DFT results

unsupported (001) nanosheet comprising 5 cationic layers of m-Hf0.5Zr0.5O2 (P21/c), alternating Hf and Zr planes, bare surfaces | HSE06 on r²SCAN+rVV10 geometries (remark: not checked against measurements; the k-mesh can miss a band edge) | χ (from bulk CBM, face with higher E_vac) 3.02 eV | E_vac − E_CBM(bulk) at the face with the lower vacuum level 2.96 eV
polar o-phase (Pca21) ZrO2 (001) film with 6 layers of metal ions and vacuum on both sides, polar along c, each face carrying 4 H2O per 27 Å² cell, with 1 H⁺ fewer on the positive face and 1 more on the negative face | r²SCAN+rVV10 (remark: not checked against measurements; some molecules are loosely bound and turn easily; sensitive to the arrangement of H; the k-mesh can miss a band edge) | electron affinity (EA) based on the bulk conduction band edge, on the face with positive polarisation charge 2.17 eV | electron affinity E_vac − E_C (bulk E_C, surface with negative bound polarization charge) 2.39 eV
polar o-phase (Pca21) HfO2 (111) film with 8 layers of metal ions and vacuum on both sides, polar along c, each face carrying 4 H2O per 45 Å² surface cell | r²SCAN+rVV10 (remark: not checked against measurements; some molecules are loosely bound and turn easily; sensitive to the arrangement of H; the k-mesh can miss a band edge) | electron affinity (EA) based on the bulk conduction band edge, on the face with positive polarisation charge -0.69 eV | electron affinity E_vac − E_C (bulk E_C, surface with negative bound polarization charge) 2.49 eV